First-principles data

formula; symmetry; functional; volume [Å³/atom]
Cs2Na2STe; P4mm; PET-OMat-S (machine-learned potential); 36.3
Nb10CoRh; C2/m, no. 12; PET-OMat-S (machine-learned potential); 17.3